Simulation summary

| Compound | Symmetry | Case | Theory | Remark | EA [eV] | experiment |
|---|---|---|---|---|---|---|
| In2GaAs3 | No. 156 | (11-20) surface plane, 8.4 Å film | PBEsol | - | 4.00 | - |
| MgZn2O3 | Imm2 | (010) surface, 19.4 Å film | HSE06@PBE | - | 4.28 | - |
| 2H-gallium antimonide | - | (11-20) surface plane, 10.8 Å film | PBEsol | - | 3.89 | GaSb (F-43m): electron affinity 4.06 eV (approximate value) |
| SrAgAs | No. 194 | (11-20) surface plane, 8.9 Å film | PBE | - | 3.43 | - |
| CrSiTe3 | R-3 | sheet, 1 layer | r2SCAN+rVV10 | - | 4.42 | - |
| BiYO3 | No. 156 | (11-20) surface plane, 7.5 Å film | PBE | - | 1.73 | - |
| gallium nitride | - | (110)-oriented film, about 11 Å thick, with In for the outermost Ga | PBE0@PBE | - | 3.93 | - |
| WTe2 | - | sheet | PBE | - | 3.61 | - |
| B1 lead telluride | - | (001) surface plane, 19.3 Å film | r2SCAN | - | 3.46 | PbTe (Fm-3m): electron affinity 4.7 eV |
| HZO | No. 11 | (001) surface plane, 21.4 Å film | RPBE | doubtful: the cells may differ in a second way, such as a distortion that only some of them made, so their differences needn't come from the stated change | 1.74 | - |
| BiSb3Se2Te4 | No. 8 | two-dimensional crystal, 1 layer | r2SCAN+D3(BJ) | - | 4.28 | - |
| Sb2SeTe2 | R3m | sheet, 2 layers | r2SCAN+D4 | doubtful | 4.87 | - |